DFT results

Calculations on KAuSe2O8 (space group P-1) with DFT-PBEsol (remark: doubtful) yield a conduction-band effective mass of 4.39 m_e.

With DFT-r2SCAN, we obtain for CsNaHgTe2 (space group I-4m2) a conduction-band effective mass of 0.14 m_e.

Calculations on AsCdPSn (space group I2₁2₁2₁) with DFT-HSE06 yield a conduction-band effective mass of 0.05 m_e.

With r²SCAN+D3(BJ), we obtain for BrClO₂Sr₂Zn (space group I4mm) a conduction-band effective mass of 0.38 m_e.

Calculations on O₅Sr₄Zn (space group I4/mmm) with DFT-r2SCAN yield a conduction-band effective mass of 0.44 m_e.

With DFT-PBEsol, we obtain for scheelite-type yttrium arsenate (space group I4₁/a) a conduction-band effective mass of 0.48 m_e.

With DFT-PBEsol, we obtain for Ge₃Pb₃S₂Se₂Te₂ (space group Cm) (remark: doubtful) a conduction-band effective mass of 0.16 m_e.

With DFT-PBEsol, we obtain for Cs2Sr2SbAs (space group P4mm) a conduction-band effective mass of 0.21 m_e.

Calculations on Sr2SnO3F2 (space group P4/nmm) with DFT-PBEsol yield a conduction-band effective mass of 0.38 m_e.

With DFT-PBEsol, we obtain for Mg3ZnGe2O8 (space group R-3m) a conduction-band effective mass of 0.29 m_e.

Calculations on Mg3Te2Cl2 (space group I213) with DFT-HSE06 yield a conduction-band effective mass of 0.69 m_e.

With LAK, we obtain for Ba3OS2 (space group P-3m1) a conduction-band effective mass of 0.49 m_e.